Simulation summary

1. monoclinic hafnium(IV) oxide, S(O)-V(O), charge +1, spin 1/2, on the O site with 3 Hf at a mean 2.08 Å and the O site with 3 Hf at a mean 2.08 Å, about C1 symmetry, nucleus: Hf with 5 O at 2.07 to 2.16 Å and 1 S at 2.37 Å, 3.56 Å from the atom with the most spin: HSE06 (remark: hardly checked against measurements for such a metal; the orbital term is left out, and may be large; the isotropic part lacks core polarization) isotropic ¹⁷⁷Hf hyperfine coupling a 8.10 MHz, axial ¹⁷⁷Hf hyperfine coupling b (A∥ = a + 2b) 4.92 MHz